Calculated properties

Compound  Space group  Case  Method  Result
LiO4Cl  P42/nmc  -  PBE0@PBE  calculated smallest direct gap 8.374 eV
GeS₂  #137  uniaxial strain ∥ [001]: +3%  r2SCAN0  calculated smallest direct gap 3.625 eV
Mg2PbZnTe4  Pm  +1.5% uniaxial strain along [100], other dimensions held  TPSSh  calculated smallest direct gap 2.063 eV; median energy of the optical transitions 4.673 eV
CuAgHgSnTe4  I-4  -  hybrid DFT (HSE06)  calculated smallest direct gap 0.272 eV